With LAK on r2SCAN geometries, we obtain for ZnO:Hf (P6₃mc) with [Hf] = 8.8×10²⁰ cm⁻³ (2.08% of Zn sites) (periodically doped with neutral impurities, r2SCAN cell parameters from before doping, excluding SOC) (remark: the same calculation in HSE06 missed its lab check) a computed host band gap change from the same number of free electrons alone (jellium countercharge, no dopant atoms) of -0.015 eV, a blue shift of the absorption edge of the undoped host at the same electron concentration in jellium of 1.605 eV, a m*e,opt of the undoped host at matched carrier density with jellium compensation of 0.519 m_e and a bare plasma energy of the jellium-doped host at the same electron density of 2.16 eV.

Calculations on Hf-doped InGaZnO₄ (R3m, 6.25% of Zn sites, 7.7×10²⁰ cm⁻³) (host crystal with unmixed Ga and Zn layers at its undoped r2SCAN lattice constants, regularly spaced neutral dopants, without spin-orbit effects) with TASK on r2SCAN geometries (remark: the same calculation in HSE06 missed its lab check) yield a computed host band gap change from the same number of free electrons alone (jellium countercharge, no dopant atoms) of -0.039 eV, a blue shift of the absorption edge of the undoped host at the same electron concentration in jellium of 1.337 eV, a m*e,opt of the undoped host at matched carrier density with jellium compensation of 0.503 m_e and a bare plasma energy of the jellium-doped host at the same electron density of 2.05 eV.

Calculations on c-Ge (Fd-3m) containing 1.4×10²¹ P atoms per cm³ on lattice sites (3.12 at.%) (periodic dopants in the neutral charge state, undoped r2SCAN lattice vectors, spin-orbit effects omitted, bottom of the conduction band taken at L) with HSE06 on r2SCAN geometries (remark: this method missed its lab check; the band edge that is followed isn't the host's outermost in this method) yield a computed host band gap change from the same number of free electrons alone (jellium countercharge, no dopant atoms) of -0.025 eV.

With r2SCAN, we obtain for InP (space group F-43m) doped with 3.1×10²⁰ cm⁻³ Mg occupying 1.56% of the In sublattice (regular array of uncharged dopant atoms, r2SCAN+rVV10-optimized cell of the undoped host, spin-orbit effects omitted) (remark: the same calculation in HSE06 missed its lab check) a computed band-gap change ΔEg for jellium hole doping of the pure host to the same carrier concentration of 0.006 eV, an optical bandgap increase of the undoped host with as many holes in a homogeneous neutralizing background of 0.219 eV, a conductivity effective mass of the undoped host with an equal hole concentration in jellium of 0.497 m_e and an unscreened plasma energy Ep of the host crystal with the same hole density compensated by jellium instead of dopant ions of 0.922 eV.